1. Zn5HgTe6 in P3m1, on the lattice of Cd5HgTe6: DFT-PBE calculated energy gap 0.00 eV
2. InSn in P6_3/mmc, +1% biaxial strain in the (11-20) plane: DFT-r2SCAN DOS near E_F (about ±0.2 eV) 0.538 states/eV per atom, energy difference ΔE with respect to the unstrained lattice 0.760 meV/atom, avg. in-plane stress (+ = tension) 0.404 GPa
3. Sn3SiO8 in P2/m, on the lattice of Sn3GeO8: DFT-PBE calculated minimum direct band gap 0.641 eV
4. Pt2AlO4 in Fd-3m: DFT-r2SCAN mean atomic volume 11.5 A^3/atom
5. SnSiO4 in Cmmm, +0.5% biaxial strain in the (010) plane: rigid-ion Morse (force field) (remark: without LO-TO splitting) highest optical phonon frequency at Γ 930 cm⁻¹
6. NaLiO8Cl2 in Amm2, +2.4% biaxial strain in the (100) plane: HSE03 calculated minimum direct band gap 7.278 eV
7. RuNiAl2 in P4/mmm: DFT-r2SCAN calculated energy gap 0.00 eV
8. Co2ZrSi6 in P-3m1: PET-OMat-S (machine-learned potential) mean atomic volume 14.8 A^3/atom